Computed values

[RPBE on r2SCAN geometries] ZrC (space group Fm-3m), dissolved Li, rich limits set by the pure elements or spontaneous vacancies, ignoring other compounds (remark: the same calculation in r2SCAN missed its lab check): Zr-rich equilibrium activation enthalpy of diffusion via V_Zr, with its most stable site as the zero of energy = 9.89 eV, activation energy for Zr-vacancy-mediated diffusion at equilibrium under C-rich conditions, referenced to the most stable site = 8.14 eV
[HISS] germanium vacancy (V_Ge) in the vicinity of the Ge(001)-GeO2 interface, d = 2.1 Å into Ge from interface 1, 4 bonded Ge neighbours (remark: one site in one model; one charge is only metastable; the defect moves or rebonds away from this site; includes a wider rearrangement of the stack; its rebonding leaves an atom further out short of a bond; not converged with the cell's size; the same calculation in HSE06 missed its lab check): (-2/-4) charge transition level above the Ge VBM = 1.46 eV
[LDA + Kubo-Greenwood on PBEsol geometries] intermetallic YAl (space group Cmcm, #63), aluminum atoms randomly occupying yttrium lattice sites, Y-site fraction 12%, overall site fraction 6.2/100, no phonons, direction-averaged (remark: even the perfect host changes shape in PBEsol, so it may not keep this structure; the lattice partly rebuilt itself on relaxing; a cell changed shape, which a film might not allow): residual electrical resistivity = 139 μΩ-cm, ρ_res/c (c = defect concentration) = 22 μΩ cm per % of sites
[r2SCAN+rVV10] a single Ti adatom on Si(111), with one F on each top Si atom (remark: this method missed its lab check on barriers; the adatom is metastable, as it's lower once it enters or rearranges the surface; it may sink or react before it hops; an idealized termination): minimum activation energy for surface diffusion by hopping = 0.386 eV
[r2SCAN+rVV10] single Ni adatom at a close-packed step of fcc Co(100): adatom energy at the step bottom relative to the terrace = -0.652 eV
[r²SCAN] gallium nitride GaN, Fe-B pair (FeGa–BGa), ground-state configuration in each charge state (remark: not checked against measurements): lowest principal elastic dipole moment at charge 0 (positive sign: defect expands the lattice) = -15.8 eV, intermediate eigenvalue of the elastic dipole tensor in charge state 0 (positive for lattice expansion) = -15.6 eV, maximum eigenvalue of the elastic dipole tensor P_ij for q = 0 (positive = expansive) = -14.1 eV
[ωB97M-V//ωB97X-D3(BJ)] gaseous Fe(CO)4(N2), name: tetracarbonyl(dinitrogen)iron: Fe 3d character of the added electron's orbital in the dissociated anion = 51 %, C 2p character of the added electron's orbital in the dissociated anion = 26 %, O 2p character of the added electron's orbital in the dissociated anion = 17 %, root-mean-square radius of the orbital occupied by the excess electron in the dissociated anion = 1.6 Å
[r²SCAN] β-Ga2O3:Ta (C2/m) with [Ta] = 1.6×10²¹ cm⁻³ (4.17% of the Ga sites), neutral dopant in a periodic supercell, site coordinated by 6 O, undoped r2SCAN lattice parameters, C_s site symmetry, without SOC (remark: not checked against measurements): electron–dopant scattering potential (rms matrix element × cell volume) for states 0.67 Å⁻¹ apart and 1.21 eV from the band edge = 20 eV Å³
[r2SCAN on r2SCAN+rVV10 geometries] pristine wurtzite ZnO(10-10), C atom (in C5H7O2; bonded to H and 2 C) of reacted acetylacetone (enol) (split into C5H7O2 (on Zn) and H (on O)), surface concentration Γ = 0.75 nm⁻² (remark: other products may be lower): initial-state Bader charge of C (no core hole) = -0.09 e, Q_Bader of C (final state, incl. core-hole charge) = -1.23 e, gain in QTAIM electron population of the adsorbate due to the core hole (exaggerates the charge transfer) = 0.18
[dielectric-dependent range-separated hybrid r2SCAN] an adatom of Au on free-standing monolayer WSe2 (2H) under 4% biaxial tension (remark: such values missed their lab check): (+1/0) level relative to the valence band maximum = 0.50 eV, (+1/0) level's depth below the conduction band minimum = 1.45 eV, CTL (+1/0) w.r.t. vacuum = -5.35 eV
[r2SCAN molecular dynamics] amorphous HfO2 with 6.7 OH per nm², then modified (OH replaced by Cl: 3.3 per nm²), recoil ejection of Hf from the surface, kick along the outward normal to the Hf atom, which has 5 Hf-O and 2 Hf-Cl bonds to the surface and lies 3.39 Å below the highest atom, 1.19 nm² cell at 0 K, one trajectory after a recoil of 15.57 eV (remark: may be off, as the trajectory didn't conserve energy well; a learned potential made the glass): potential energy gain after 166.49 fs = 9.45 eV, potential energy gain after 210.94 fs = 11.23 eV, potential energy gain after 257.84 fs = 10.53 eV, potential energy gain after 309.67 fs = 11.11 eV, potential energy gain after 404.06 fs = 10.84 eV, potential energy gain after 458.55 fs = 11.36 eV
[LAK on r2SCAN geometries] amorphous In-Zn-O with In:Zn = 1:3, O atom (bonded to 3 In and 1 Zn; 3.00 Å from the defect) at an O vacancy (charge +2; the missing O was bonded to 2 In and 2 Zn; nearest metals Zn at 2.1 Å, Zn at 2.5 Å, In at 2.5 Å, Zn at 2.9 Å and In at 2.9 Å) (remark: such values missed their lab check; a learned potential made the glass; includes a lasting rearrangement of the glass): NQCC C_Q for ¹⁷O = 2.46 MHz
[r²SCAN] As-on-Si substitution at the tetragonal-MoSi2(110)/wurtzite-AlN(000-1) coincidence interface, N-terminated on the AlN side, Γ = 1/0.71 atoms/nm², 4:9 interface supercell, twisted by 0.1°, AlN lattice strained -2.8% and -3.1% (remark: this method missed its lab check; an idealized interface, with no sites tried inside the AlN; the conductor would break within itself first; the fracture surfaces are metastable): Rice-Wang embrittlement energy per solute atom, signed negative for embrittlers and positive for cohesion enhancers, solute ending up on the MoSi2 fracture surface = -1.24 eV, change in Griffith work of interfacial separation due to the solute, per unit area, solute on the MoSi2 free surface after cleavage = -0.28 J/m2
[HSE] HfO4Si (space group I41/amd, #141), P-P pair (PSi–PSi), charge -1, spin 1/2, about C1 symmetry, nucleus: Si with 4 O at 1.61 to 1.63 Å, 5.48 Å from the atom with the most spin (remark: this charge is never the stable one; the isotropic part lacks core polarization): smallest-magnitude principal value of the ²⁹Si hyperfine tensor = -1.97 MHz, intermediate-magnitude principal value of the ²⁹Si hyperfine tensor = -2.05 MHz, largest-magnitude principal value of the ²⁹Si hyperfine tensor = -2.66 MHz
[PBEsol on HSE06 geometries] cubic In2O3, O-Mo pair (O_i–Mo_In), charge 0, spin 1/2, on the In site with 6 O at a mean 2.19 Å, about C1 symmetry, nucleus: In with 6 O at 2.13 to 2.31 Å, 3.31 Å from the atom with the most spin (remark: the isotropic part lacks core polarization): A_iso(¹¹⁵In) = 233 MHz, ¹¹⁵In anisotropic HF coupling A_aniso (A∥ = A_iso + 2A_aniso) = 4.31 MHz
[r2SCAN+rVV10] Ru(0001) + 1/4 ML O (hcp hollows, 2×2), band of the rock of CH3 bonded to Al and Ru (the lower in wavenumber of 2 such; one mode per cell) at the reacting site after the step AlMe3 → AlMe2* + Me*, cell covering 1.0 square nanometres (remark: the product may have lower forms): contribution of the assigned motion to the band = 40 %